Compound & Space group & Functional & Exfoliation energy per unit area [meV/Å²] & E_exfoliation [meV per atom] & Fermi-level DOS of the isolated layer [per eV per atom] & Φ_monolayer [eV] & net magnetisation M of the isolated layer [μB per formula unit] \\
\hline
TaSe2 (tantalum selenide) & P63mc, no. 186 & r2SCAN+rVV10 & 22.7 & 78 & 0.46 & 5.46 & 0.81 \\